crystal	symmetry	case	method	remark	result
Zr2TiVN4	I4/mmm, tetragonal	-	mBEEF	not the ground state; doubtful	DOS near E_F (about ±0.2 eV) 0.222 states/eV per atom; spin polarisation of the electronic states near the Fermi level -30.21 %; largest local spin magnetic moment μ_spin 2.146 μ_B
Sc2GaP	Cmcm, orthorhombic	ε_biax = +1% in the (001) plane	DFT-r2SCAN	-	DOS near E_F (about ±0.2 eV) 0.473 states/eV per atom; E_strain 1.709 meV/atom; average in-plane stress (tensile positive) 1.445 GPa
Ag4CuGaAs	P4/mmm, tetragonal	-	DFT-PBEsol	-	DOS near E_F (about ±0.2 eV) 0.334 states/eV per atom; Voigt–Reuss–Hill shear modulus 21.38 GPa; E_VRH 59.97 GPa; elastic constant C11 130.2 GPa; elastic constant C12 75.83 GPa; elastic constant C13 100.2 GPa
Pt5Tl	Cmmm, orthorhombic	-	DFT-r2SCAN	-	DOS near E_F (about ±0.2 eV) 0.929 states/eV per atom
Mg2Hf2AsP3	Pm	-	DFT-r2SCAN	-	DOS near E_F (about ±0.2 eV) 0.130 states/eV per atom
Zr2TiAg	P4/mmm, tetragonal	cell parameters taken from Zr2TiCu	MS1	-	DOS near E_F (about ±0.2 eV) 0.806 states/eV per atom
cubic niobium-tin	-	-	DFT-PBEsol	-	DOS near E_F (about ±0.2 eV) 1.460 states/eV per atom
Cu2Al	Fm-3m, cubic	-	MS2	-	DOS near E_F (about ±0.2 eV) 0.384 states/eV per atom; mean magnitude of the group velocity on the Fermi surface 11.24 10⁵ m/s
FeGa	Cmcm, orthorhombic	-	vdW-DF2	not the ground state	DOS near E_F (about ±0.2 eV) 0.748 states/eV per atom; mean magnitude of the group velocity on the Fermi surface 3.203 10⁵ m/s; spin polarisation of the electronic states near the Fermi level -43.65 %; largest local spin magnetic moment μ_spin 1.988 μ_B
BaLaSi2Ge2	P-3m1, trigonal	-	DFT-r2SCAN	-	DOS near E_F (about ±0.2 eV) 0.447 states/eV per atom; direction-averaged ω_p 4.538 eV; ω_p (basal plane) 5.179 eV; c-axis Drude plasma frequency 2.854 eV; orientation-averaged ρλ product 16.50 10⁻¹⁶ Ω m²; ρλ figure of merit for basal-plane transport 13.13 10⁻¹⁶ Ω m²
In4Bi	P-3m1, trigonal	[1-100] axis strained by +1.6%, remaining dimensions unchanged	DFT-r2SCAN	-	DOS near E_F (about ±0.2 eV) 0.418 states/eV per atom; E_strain 1.108 meV/atom; uniaxial normal stress (compression negative) 0.788 GPa
1T-PdSe2	P-3m1	-	DFT-r2SCAN	-	DOS near E_F (about ±0.2 eV) 0.372 states/eV per atom; mean magnitude of the group velocity on the Fermi surface 4.975 10⁵ m/s